Computed values

Within DFT-PBEsol, intermetallic MgIr₃ [Imm2, #44] (at 3 GPa) is found to have a density of states within about 0.2 eV of the Fermi level of 0.460 states/eV per atom and a mean Fermi velocity of 5.607 10⁵ m/s.

Cd3ZnTe4 [Pm] was studied in DFT-PBEsol, where its elastic Debye temperature equals 170.6 K.

Ca₂Zn₄B₄ON [Cmmm, #65] was studied in DFT-HSE06, where its volume equals 12 Å³ per atom.

Within DFT (LDA), intermetallic CoW [Pm3̄m, #221] (on the lattice of CoFe) is found to have a density of states within about 0.2 eV of the Fermi level of 1.313 states/eV per atom and a largest spin moment on one atom of 0.000 μB.

Pb5SnTe6 [C2/m] was studied in r2SCAN+rVV10, where its hole mass (harmonic mean over directions) equals 0.103 m_e.

intermetallic Y₂ZrAl₆ [P6/mmm, #191] (on the lattice of Sc2ZrAl6) was studied in DFT-r2SCAN, where its resistivity from phonons at 300 K (in the basal plane) equals 26.34 μΩ cm, its resistivity from phonons at 300 K (along c) equals 6.019 μΩ cm, its electron-phonon coupling constant λ equals 0.211 and its electrons' mean free path at 300 K equals 13.96 nm.

Ge₂S₃Se [P1, #1] was studied in PET-MAD-S 1.6+D3(BJ) (machine-learned potential) (remark: doubtful: it relaxed to a cell whose proportions differ from the given one's by over 8%), where its volume equals 28 Å³ per atom.

Within PET-OMat-S (machine-learned potential), Cd2Mg2STe2Se [Amm2] is found to have a lowest optical phonon at the zone centre (negative if imaginary) of 31.54 cm⁻¹.

Within DFT-r2SCAN, the strontium hafnium platinum oxide Sr₂HfPtO₆ [C2/m, #12] (remark: doubtful: two programs disagree under PBEsol) is found to have a lowest optical phonon at the zone centre (negative if imaginary) of 59.48 cm⁻¹.

Within DFT-PBEsol, intermetallic Nb₅VSn₂ [P4̄m2, #115] is found to have a density of states within about 0.2 eV of the Fermi level of 1.471 states/eV per atom.

Within DFT-PBEsol, intermetallic BaAgIn₂ [R3m, #160] is found to have a volume of 30 Å³ per atom.

In5GaP5Sb [Pmm2] was studied in GFN1-xTB (tight binding) (remark: without LO-TO splitting), where its highest zone-center phonon frequency equals 354 cm⁻¹.